We ran r2SCAN+rVV10 on a 4-atom Ru cluster on α-cristobalite SiO2(101) with 4.9 F per nm² (lowest form found, unreacted with the surface) (remark: this method missed its lab check; rests on an intact structure that is metastable against reacting with the surface; the program warned about an electronic state) and found that its Eb/n relative to isolated adatoms (positive = attractive) is 2.42 eV, its binding energy of one atom to the rest of the adsorbed cluster, relative to an isolated adatom (positive if bound) is 3.38 eV, its energy per atom relative to the bulk metal is 3.74 eV, its mean adsorption energy per atom relative to free atoms (positive = exothermic) is 2.93 eV and its fragmentation energy into adsorbed clusters of 2 and 2 atoms is 5.14 eV. When a rutile TiO2 supercell (8 formula units) containing 1 interstitial H plus 1 Al substituting for Ti (most stable candidate in the search, 0% biaxially strained (110) layer with P1 symmetry) is calculated with r2SCAN+rVV10 (remark: not checked against measurements), the fraction of O character at the top of the valence band is 0.97, the normalised weight w_Ti at the conduction band edge is 0.94 and the normalised weight w_O at the conduction band edge is 0.06. When an otherwise bare amorphous HfO2 slab carrying 15.1 adsorbed HCl per nm² (cell area 1.20 nm²) is calculated with r2SCAN+rVV10 (remark: a rebuilt layer, which a real surface needn't reach; one patch of a glass that a learned potential made), the number of cleaved back bonds in the supercell is 15. We ran r2SCAN on the sulfur-containing 52.2° asymmetric Σ75 boundary with GB planes (3 -4 0) and (2 -11 10) in bcc molybdenum (lowest arrangement found, 1.34 solute atoms per nm²) (remark: not checked against measurements) and found that its average segregation energy per solute atom (reference: most stable site in bulk Mo, negative if bound) is -3.03 eV. We ran PBE0-D3(BJ)//ωB97X-D3(BJ) on GeF3(NH2)(g) dissociating to GeF3(g) and NH2(g) (remark: not checked against measurements) and found that its bond dissociation energy (BDE) at 0 K is 3.73 eV. When the gas-phase dissociation EtOH⁺ → CH3CHOH + H⁺ (parent molecule: ethanol) is calculated with ωB97M-V//ωB97X-D3(BJ) (remark: not checked against measurements), the energy change on dissociation at 0 K is 7.25 eV. We ran transition-state theory on optB88-vdW//r2SCAN+rVV10 on the reaction Ta(NtBu)(NMe2)3 → C10H26N4Ta* + H* (by C-H scission; Ta(NtBu)(NMe2)3 = (tert-butylimido)tris(dimethylamido)tantalum) at a full inhibitor layer of butanethiol (bound by BuSH → C4H9* + S* + ½ H2; 2.7 per nm²) on pristine W(110) (supercell area 1.48 nm², p_gas = 10 Pa) (remark: not checked against measurements; with estimated vibrations) and found that its Ea(from adsorbed state, 250 °C) in the Arrhenius rate law is 0.87 eV, its common logarithm of the forward reaction rate coefficient (per second, from the adsorbed state) at 250 °C is 0.7, its log10 kr (reverse reaction, kr in s⁻¹) at 250 °C is 9.4 and its log10 of the reaction probability per surface collision at 250 °C is -8.9. When a Ga atom (neighbours O at 1.82, 1.85, 1.89 and 1.96 Å; nearest metal Zn at 2.87 Å; 1.78 Å from the defect) at an O vacancy (charge +1; the missing O was bonded to 3 Ga; nearest metals Ga at 1.6 Å, Ga at 1.8 Å, Ga at 1.9 Å, Ga at 3.3 Å and Zn at 3.5 Å) in amorphous GaZnO_x (Ga/Zn = 2/1) is calculated with r2SCAN (remark: a learned potential made the glass; it may ionize in a larger cell; this form is never the stable one in HSE06), the s-like net spin within the atom's PAW radius is 0.008 electrons, the p contribution to the atom's net spin in its projector augmented-wave (PAW) sphere is 0.001 electrons and the d-projected spin population within the atomic PAW sphere is 0.001 electrons. We ran rev-vdW-DF2 on H loss from cyclo[CCH(O)CHCHCHCH2]* to the surface, giving cyclo[CCH(O)CHCHCHCH]* + H*, on Rh(211) and found that its breaking C-H bond distance at the TS is 1.70 Å, its TS imaginary mode frequency with a frozen slab (absolute value) is 746 cm^-1, its q_Bader(ads) at the TS is -0.76 e and its ΔZPE‡ (forward) is -0.20 eV. We ran r2SCAN on Ga2O3 [C2/m, no. 12] (β-Ga2O3 type, a > c > b, monoclinic angle 104°, pure shear stress on the (001) plane in the [010] direction) and found that its relative volume change at 1.4% shear strain is 0.0 %, its relative volume change at 3.5% shear strain is 0.1 %, its relative volume change at 7% shear strain is 0.3 %, its relative volume change at 8.8% shear strain is 0.5 %, its relative volume change at 9.4% shear strain is 0.7 % and its relative volume change at 10.5% shear strain is 1.0 %. We ran r2SCAN-D4//ωB97X-D3(BJ) on the homogeneous gas reaction NbI5 + SiH2 → Nb(SiH2I)I4 (bond insertion) (remark: the same calculation in ωB97M-V missed its lab check on transition metals' reaction enthalpies; the bond is only partly broken in the product) and found that its heat of reaction ΔH at 298 K is -244.2 kJ mol⁻¹. We ran r2SCAN+rVV10 on a slab model of the orthorhombic Pca21 Hf0.5Zr0.5O2 (100) surface (free-standing, 8 cation layers) (bare faces, alternately stacked Hf and Zr planes, polar direction parallel to c) (remark: this method missed its lab check) and found that its percentage change from bulk in the separation of cation layers 7 and 8 (labelled from the positively polarised face) is 1.5 %. When a Zn atom (bonded to 4 O at 1.91 to 2.21 Å) in amorphous In-Ga-Zn oxide (In:Ga:Zn = 3:1:2) (defect-free, quenched sample 1) is calculated with LAK on r2SCAN geometries (remark: such values missed their lab check; a learned potential made the glass), the nuclear quadrupole coupling constant C_Q of ⁶⁷Zn is -18.0 MHz. We ran r2SCAN-D4//ωB97X-D3(BJ) on the gas-phase dissociation GeMe(NMe2) → GeMe + NMe2 (remark: not checked against measurements) and found that its bond dissociation energy (BDE) at 0 K is 3.13 eV. We ran PBE0-D3(BJ)//ωB97X-D3(BJ) on the gas-phase ion-pair formation e⁻ + ZrF4(NHMe2) → ZrF3(NHMe2)⁺ + F⁻ + e⁻ (remark: not checked against measurements) and found that its 0 K thermochemical threshold energy is 9.02 eV. When the reaction H* + H* → H2(g) (recombinative desorption) at the two atoms of one dimer (Si-H and Si-H) on H-terminated Si(001)-(2×1) with a subsurface C neighbour (one atom, just below the reaction site) (surface supercell of 2.36 nm²) is calculated with HSE06-D3(BJ)//r2SCAN+rVV10 (remark: r2SCAN+rVV10 missed its lab check on barriers), the activation barrier is 2.62 eV and the energy barrier of the reverse surface reaction, from adsorbed products is 0.44 eV.